Simulation summary

Formula & Symmetry & System & Theory & Remark & Result \\
\hline
TaNb₂B₄ & No. 71 & - & OFR2 & - & near-Fermi-level density of states (DOS, window half-width ≈ 0.4 eV) 0.291 states/eV per atom \\
RuCuGa₂ & No. 123 & - & SevenNet-l3i5 (machine-learned potential) & doubtful: it relaxed to a cell whose proportions differ from the given one's by over 8% & atomic volume 14 Å^3/atom \\
BaAgF₆ (010) surface & No. 12 & 7.7 Å film & SevenNet-0 (machine-learned potential) & doubtful & surface energy σ 0.1 J/m^2 \\
Pd2Se3 & - & neutral Se-on-Pd antisite in a sheet, 20-atom cell, Pd-rich & PBEsol & - & defect formation energy 2.2 eV \\